First-principles data

Formula	Symmetry	Method	Bulk modulus B [GPa]
Ta₅Mn	P4/mmm, No. 123	DFT (PBEsol)	221
NbZr₂TiN₄	Pmm2, No. 25	PET-OMat-S (machine-learned potential)	250
WPt₄Al₃	P4/mmm, No. 123	DFT (PBEsol)	231
NbMoRuC	P6̄m2, No. 187	PET-OMAD-S (machine-learned potential)	263
HfTiSi₂O₈	I4̄m2, No. 119	DFT (PBEsol)	231
In₂AlGaTe₂Se₂	P1, No. 1	PET-MAD-S 1.6 (machine-learned potential)	21
Ta₃Pt	Pm3̄n, No. 223	hybrid DFT (HSE06)	244
LiCuIn₂Te₃Se	Cm, No. 8	DFT (PBEsol)	40